Calculated properties

formula  space group  theory  calculated smallest valence-to-conduction band separation at the same k-point [eV]  bandgap calculated with spin–orbit coupling (SOC) [eV]
Na2RuOsO6  P21/c, no. 14  DFT (r2SCAN)  0.15  0.00